chalcopyrite As2BeSn in I-42d; r2SCAN; E_f -0.25 eV/atom
AsBa8Bi3Se2 in C2; r2SCAN; E_f -1.55 eV/atom
TaSn2 in Fddd; PBEsol; E_f -0.08 eV/atom
Co3IrMn2Si2 in Pn-3m; r2SCAN; E_f -0.49 eV/atom